Computed values

PtPbS (Pca21); PET-MAD-S 1.6 (machine-learned potential); lowest optical phonon at the zone centre (negative if imaginary) 64.47 cm⁻¹
tetragonal intermetallic TiIrRhIn (No. 119); r2SCAN; lowest optical phonon at the zone centre (negative if imaginary) 137.3 cm⁻¹
B2 CoGa (No. 221), +2% biaxial strain parallel to (111); PBEsol; lowest optical phonon at the zone centre (negative if imaginary) 214.8 cm⁻¹
rhombohedral intermetallic PtAl₄ (No. 166); PBEsol; lowest optical phonon at the zone centre (negative if imaginary) 87.00 cm⁻¹; resistivity from phonons at 300 K (in the basal plane) 7.948 μΩ cm; resistivity from phonons at 300 K (along c) 8.197 μΩ cm; electron-phonon coupling constant λ 0.466; electrons' mean free path at 300 K 12.67 nm
tetragonal Ac1 Br1 S1 (No. 129); vdW-DF2; lowest optical phonon at the zone centre (negative if imaginary) 54.86 cm⁻¹
tetragonal As4 B1 N1 Sb4 (No. 82); HSE06; lowest optical phonon at the zone centre (negative if imaginary) 74.91 cm⁻¹
δ-gallium selenide (No. 186); rVV10; lowest optical phonon at the zone centre (negative if imaginary) 12.20 cm⁻¹
PtB (Cmcm); HISS; lowest optical phonon at the zone centre (negative if imaginary) 57.55 cm⁻¹